DFT results

With HSE06, we obtain for InSI (P21/c) a static dielectric constant of 9.8. With r2SCAN, we obtain for Sc2PS (R-3m) a net magnetic moment of 0.00 μB/atom.